When the reaction O-H* + Hf(NMe2)4 → O-Hf(NMe2)3* + HNMe2 (Hf(NMe2)4 = tetrakis(dimethylamido)hafnium) at a full inhibitor layer of butanoic acid (bound by nPrCOOH + OH* → C4H7O2* + H2O; 5.0 per nm²) on amorphous HfO2 surface bearing 6.7 OH groups per nm² (1.19 nm² cell, gas at 10 Pa) is calculated with transition-state theory on r2SCAN+rVV10 (remark: not checked against measurements; from a constrained structure, not a true saddle; one patch of a glass that a learned potential made; with estimated vibrations), the log10 of the prefactor of the reaction from the adsorbed state in s⁻¹ (250 °C) is 9.9 and the log10 of the rate constant of the reaction from the adsorbed state in s⁻¹ (250 °C) is -43.7.

When tetrakis(dimethylamido)hafnium adsorbed on a full inhibitor layer of (dimethylamino)trimethylsilane (bound by SiMe3(NMe2) → SiC5H14N* + H*; 2.7 per nm²), less one molecule per cell, on bare CoSi2(111), ending in a Si-Co-Si trilayer (1.10 nm² cell) is calculated with transition-state theory on rev-vdW-DF2//r2SCAN+rVV10 (remark: not checked against measurements; with estimated vibrations), the Arrhenius activation energy of molecular desorption (250 °C) is 0.98 eV, the log10 of the rate constant of molecular desorption in s⁻¹ (150 °C) is 7.4, the log10 of the rate constant of molecular desorption in s⁻¹ (250 °C) is 9.7 and the log10 of the rate constant of molecular desorption in s⁻¹ (350 °C) is 11.2.

We ran transition-state theory on optB88-vdW//r2SCAN+rVV10 on tricarbonyl(trimethylenemethane)ruthenium adsorbed on a full inhibitor layer of butylphosphonic acid (bound by BuPO3H2 → PC4H10O3* + ½ H2; 4.8 per nm²), less one molecule per cell, on clean Pt(111) (1.67 nm² cell, gas at 10 Pa) (remark: not checked against measurements; the reference layer relaxed to a lower form; with estimated vibrations) and found that its log10 of the equilibrium fractional coverage by the intact molecule, ignoring reactions (250 °C) is -5.7.

We ran transition-state theory on optB88-vdW//r2SCAN+rVV10 on the reaction [C4H11O3P]* + Mo(cht)(CO)3 → [C4H11O3P]Mo(cht)(CO)2* + CO (Mo(cht)(CO)3 = tricarbonyl(cycloheptatriene)molybdenum) at a full inhibitor layer of butylphosphonic acid (bound by BuPO3H2 → PC4H10O3* + ½ H2; 5.4 per nm²) on bare W(110) (1.48 nm² cell, gas at 10 Pa) (remark: not checked against measurements; from a constrained structure, not a true saddle; the final products' energy is unknown; with estimated vibrations) and found that its log10 of the net rate per site in s⁻¹, ignoring competing reactions (150 °C) is -68.7, its log10 of the net rate per site in s⁻¹, ignoring competing reactions (250 °C) is -56.4 and its log10 of the net rate per site in s⁻¹, ignoring competing reactions (350 °C) is -48.1.

We ran transition-state theory on ωB97M-V//r2SCAN+rVV10 on the reaction Mo(NtBu)2(NMe2)2 → MoC12H30N4(H)* (in which the surface's Si-H bond parts, with what it took from the surface in brackets; Mo(NtBu)2(NMe2)2 = bis(tert-butylimido)bis(dimethylamido)molybdenum) on Si(100)-(2×1), with one H on each dimer atom (2.36 nm² cell, gas at 10 Pa) (remark: r2SCAN+rVV10 missed its lab check on sticking probabilities; from a constrained structure, not a true saddle; with estimated vibrations) and found that its log10 of the rate constant of the reaction from the adsorbed state in s⁻¹ (250 °C) is 9.2.

We ran transition-state theory on rev-vdW-DF2//r2SCAN+rVV10 on the reaction Ru(EtCp)* + H2 → RuH(EtCp)* + H* (with that H on an atom that held the fragment) on amorphous SiO2 with 4.1 OH per nm², carrying the product of O-H* + Ru(EtCp)(NC4H4) → O-Ru(EtCp)* + pyrrole (1.45 nm² cell, gas at 10 Pa) (remark: not checked against measurements; no saddle was found; one patch of a glass that a learned potential made; the precursor's own reaction is doubtful; the product can fall back, so it assumes a further step that takes 1 s; the slab has a lower form) and found that its log10 of the net rate per site in s⁻¹, ignoring competing reactions (150 °C) is -17.9, its log10 of the net rate per site in s⁻¹, ignoring competing reactions (250 °C) is -16.5, its log10 of the net rate per site in s⁻¹, ignoring competing reactions (350 °C) is -15.6 and its log10 of the net rate per site in s⁻¹, ignoring competing reactions (450 °C) is -14.9.

We ran transition-state theory on rev-vdW-DF2//r2SCAN+rVV10 on the reaction Hf(OiPr)4 → C12H27HfO4* + H* (by C-H scission, on the surface's metal atoms; Hf(OiPr)4 = tetraisopropoxohafnium) on pristine cubic TaN(100), distorted (1.54 nm² cell, gas at 10 Pa) (remark: this method missed its lab check on sticking probabilities; a structure isn't fully relaxed; its electronic state is in doubt; the ideal slab's distortion is peculiar to this cell) and found that its Arrhenius activation energy of the reaction from the adsorbed state (250 °C) is 0.98 eV, its log10 of the rate constant of the reaction from the adsorbed state in s⁻¹ (250 °C) is 3.1, its log10 of the reverse rate constant in s⁻¹ (250 °C) is -2.5 and its log10 of the reaction probability per collision (250 °C) is 0.0.

When the reaction Ru(tmm)(CO)3 → C7H5O3Ru* + H* (by C-H scission; Ru(tmm)(CO)3 = tricarbonyl(trimethylenemethane)ruthenium) at a full inhibitor layer of 1-octanethiol (bound by OctSH → C8H17S* + ½ H2; 5.7 per nm²), less one molecule per cell, on bare Ru(0001) (1.57 nm² cell) is calculated with r2SCAN+rVV10 (remark: the inhibitors move aside, over an unknown barrier; the reference layer relaxed to a lower form), the Bader charge of the reacting Ru atom at the transition state is 0.14 e, the Bader charge of the reacting C atom at the transition state is -0.33 e and the Bader charge of the reacting H atom at the transition state is -0.05 e.

When the reaction Hf(NMe2)4 → C8H23HfN4* + H* (by C-H scission; Hf(NMe2)4 = tetrakis(dimethylamido)hafnium) at a full inhibitor layer of aniline (bound by aniline → C6H6N* + ½ H2; 3.7 per nm²) on clean Cu(110) (1.08 nm² cell) is calculated with rev-vdW-DF2//r2SCAN+rVV10 (remark: not checked against measurements), the transition-state energy (relative to the separated reactants) is 0.65 eV, the activation barrier (from the adsorbed state) is 1.31 eV and the reaction energy (from the separated reactants to the adsorbed products) is 0.19 eV.

We ran r2SCAN+rVV10 on dicarbonyl(cyclopentadienyl)cobalt adsorbed on clean Mo(110) (1.12 nm² cell) (remark: a structure isn't fully relaxed; the adsorbed molecule has a nearly broken bond) and found that its molecular adsorption energy (negative if bound) is -4.82 eV.

We ran transition-state theory on optB88-vdW//r2SCAN+rVV10 on the reaction [C8H18O3P]* + Ru(tmm)(CO)3 → [C8H18O3P]Ru(tmm)(CO)2* + CO (Ru(tmm)(CO)3 = tricarbonyl(trimethylenemethane)ruthenium) at a full inhibitor layer of octylphosphonic acid (bound by OctPO3H2 + NH2* → PC8H18O3* + NH3; 4.3 per nm²), less one molecule per cell, on amorphous Si3N4, surface groups: 4.3 NH2/nm² + 4.3 NH/nm² (1.16 nm² cell, gas at 10 Pa) (remark: not checked against measurements; a lower path may exist; a structure isn't fully relaxed; energies may be too low, as the slab itself rearranged; from a constrained structure, not a true saddle; its edge-sharing tetrahedra may be unusually reactive; one patch of a glass that a learned potential made; the reference layer relaxed to a lower form; the slab has a lower form; with estimated vibrations) and found that its Arrhenius activation energy of the reaction from the adsorbed state (250 °C) is 5.23 eV, its log10 of the rate constant of the reaction from the adsorbed state in s⁻¹ (250 °C) is -36.9 and its log10 of the reaction probability per collision (250 °C) is -46.5.

We ran ωB97M-V//r2SCAN+rVV10 on the reaction Ge-H* + Hf(NMe2)4 → Ge-Hf(NMe2)3* + HNMe2 (Hf(NMe2)4 = tetrakis(dimethylamido)hafnium) on 2×1-reconstructed Ge(100) with both atoms of each dimer terminated by one H apiece (1.28 nm² cell) (remark: not checked against measurements) and found that its reaction energy (from the separated reactants to the adsorbed products) is -0.98 eV, its reaction energy (from the separated reactants to the separated products) is -0.55 eV and its desorption energy of the gaseous product is 0.42 eV.